{"compound": "tetragonal V₇Cr", "space_group": "P4̄m2", "method": "SevenNet-0 (machine-learned potential)", "heat of formation [eV atom⁻¹]": -0.1}